Calculated properties

- Pca2_1 Hf0.5Zr0.5O2 (001) slab in vacuum (12 cation layers), polarized along c, alternating planes of hafnium and zirconium, F⁻ attached to the positive face and fluorine substituted for oxygen on the negative face, 1 of each per 26 Å²: one-shot HSE06 on r2SCAN+rVV10 orbitals and geometries (remark: not checked against measurements; rough, as the bare film leaves this phase) energy change relative to the clean slab per surface charge pair added, with HF uptake and H2O release (negative if favourable) -1.596 eV
- Pca2_1 ZrO2 (011) slab in vacuum (8 cation layers), polar c axis, -1.5% in-plane biaxial strain, 1 OH⁻ on the P+ face and 1 H⁺ on the P− face per 37 Å²: PBEsol on r2SCAN+rVV10 geometries (remark: not checked against measurements; rough, as the bare film leaves this phase) energy of reaction of the pristine film with H2O, per charge pair formed on its faces (negative if exothermic) -0.542 eV
- a free-standing (111) film of 8 cation layers cut from polar orthorhombic (Pca21) HfO2, polar axis c, with 4 H2O taken up on each face per 45 Å² cell: LDA on r2SCAN+rVV10 geometries (remark: the same calculation in r2SCAN+rVV10 missed its lab check; includes the effect of the field from its faces' net charge) [E(slab + n H2O) − E(bare slab) − n E(H2O)]/n -1.577 eV